Computed values

ordered Mg0.25Zn0.75Se (space group P-43m), yttrium dopant on a zinc site, ordered alloy | DD-RSH-CAM | distance between Y and its nearest neighbor Se in the +1 charge state: 2.69 Å | displacement of Y from the lattice site in charge state +1: 0.01 Å